First-principles data

We ran ωB97M-V/C-PCM//B3LYP-D4 on the aqueous cleavage of the Ti-N bond of Ti(OH)3-NHTi(OH)3 (a cluster model of the oxidised surface of a nitride of Ti) by NH2OH (by its O) (3 extra explicit H2O, [etchant] = 1 M, incoming ligand coordinates to the metal first) (remark: this method missed its lab check; rough, as its top isn't a saddle; the metal has fewer neighbors than in many solids, so may react far more easily than its film; the metal may hold too few waters; ωB97M-V's barriers on metals are below measured ones; forms with a further bridge, which can be much lower, were left out) and found that its Gibbs free energy barrier at 25 °C (largest rise from the reactants or any preceding minimum) is 23.8 kJ mol⁻¹ and its decadic logarithm of the Eyring–Polanyi rate per bond in s⁻¹ at 25 °C with etchant at 1 mol dm⁻³ is 8.6. We ran r2SCAN+rVV10//rev-vdW-DF2 on Mo(CH₂CHCH₂)₄(ads) on O-precovered Mo(110) with an O areal density of 9.1 × 10^14 cm⁻² (A = 1.75 nm²) (remark: the same calculation in rev-vdW-DF2 missed its lab check on clean surfaces; it binds differently on the clean surface) and found that its ΔΔE_ads vs. clean surface (positive = weaker binding) is 1.19 eV. We ran r2SCAN on Ni at the Σ9 (114)[1-10] symmetric tilt grain boundary in fcc Rh (substituting for Rh, 3.26 solute atoms per nm²) (remark: the functionals differ on the solute's moment) and found that its moment on the Ni solute atom is 0.78 μ_B. We ran r2SCAN on an In atom (bonded to 5 O; 2.20 Å from the defect) at an O vacancy (charge +2; the missing O was bonded to 1 In and 2 Zn; nearest metals Zn at 2.0 Å, In at 2.2 Å, Zn at 2.4 Å, Ga at 2.7 Å and Ga at 2.7 Å) in non-crystalline InGaZnO₄ (remark: not checked against measurements; a learned potential made the glass; without the cell's charged background, about 0.2 eV higher per unit of positive charge; with the core hole its sign may differ) and found that its initial-state ΔBE(In 1s) vs. the In mean in the defect-free film is 0.47 eV and its defect-induced initial-state shift in the In 1s binding energy of the same atom is 0.36 eV.